With r2SCAN+rVV10, we obtain for initially bare Ir(100), after adsorbing 6.8 Cl per nm² (1.18 nm² cell) a mean Bader charge (added Cl bonded to 2 Ir) of -0.38 e and a mean Cl-Ir bond length (added Cl bonded to 2 Ir) of 2.391 Å.